Computed values

* ordered Ga0.5Al0.5Te0.5S0.5 (space group P3m1), antimony at the tellurium position (SbTe), substituted fraction x = 1/9: r2SCAN+rVV10 substitution energy 1.4 eV
* dilithium sulfate (Li2SO4) (space group Cmcm), neutral missing sulfur atom (VS), 42-atom host supercell: LDA theoretical largest gap near EF 2.991 eV, theoretical energy gap between occupied and unoccupied states 2.991 eV
* Sr4MoAlO8 (space group Cmmm), neutral molybdenum self-interstitial (Mo_i), 28-atom cell, chemical potentials of the pure elements: PBEsol defect formation enthalpy ΔHf 8.3 eV
* NbPd2, (010) surface slab, t ≈ 10 Å, outermost Pd atoms replaced with Ag: PBEsol nearest-neighbor distance averaged over all atoms 2.740 Å, distance between the outermost atomic planes 8.147 Å, distance from a substituent to the closest unsubstituted atom of the slab 2.788 Å
* (10-10) V3Mo2Cr4 surface (space group P-3m1), 10.8 Å thick film: N12 density of states within about 0.2 eV of the Fermi energy 0.912 states/eV per atom
* VW2CN2 (space group P-6m2): TASK density of states within about 0.4 eV of the Fermi energy 0.348 states/eV per atom
* Bi4V2O11 (space group P-1), neutral missing oxygen atom (Va_O) (site 5 of 6), 34-atom host supercell: r2SCAN+D3(BJ) total spin moment ms of the cell 2 μ_B, largest atomic spin magnetic moment 1.462 μ_B
* copper indium ditelluride (CuInTe2) (space group I-42d), titanium at the copper position (TiCu), substituted fraction x = 1/8: r2SCAN lattice constant a 6.290 Å, unit cell dimension c 12.58 Å, doped-site bond distance d_avg, averaged over the 4 nearest neighbours 2.751 Å, per-atom volume change ΔV/V0 2.705 %